Simulation summary

r2SCAN+U run on Li2AgCrCl6 (R3) finished: energy above the ground-state hull = 20 meV/atom, density ρ = 3.16 g cm⁻³
DFT-r2SCAN run on HoRh3B2 (P6/mmm) finished: interband part of Im ε(ω) at a photon energy of 3 eV = 13, interband part of Im ε(ω) at a photon energy of 5 eV = 8.1
DFT-r2SCAN run on YHfGa3 (Cmcm) finished: n(Ga 4p) per atom summed over filled states = 2.4, centroid of the occupied Ga 4p PDOS (EF = 0) = -2.88 eV
DFT-r2SCAN run on Y2PS (R-3m) finished: yttrium 4d density of states at the Fermi energy per eV per yttrium atom = 0.51, phosphorus 3p density of states at the Fermi energy per eV per phosphorus atom = 0.071, sulfur 3p density of states at the Fermi energy per eV per sulfur atom = 0.072